DFT results

With transition-state theory on r²SCAN+rVV10, we obtain for trichloro(cyclopentadienyl)hafnium adsorbed on methylated amorphous SiO2 (a model of SiOCH), with 2.8 Si-CH3 and 1.4 OH per nm² (1.45 nm² cell, gas at 10 Pa) (remark: not checked against measurements; one patch of a glass that a learned potential made; the slab may have a lower form) a log10 of the equilibrium site occupancy (fraction of sites) by the intact molecule at 250 °C, neglecting reactions of -8.0.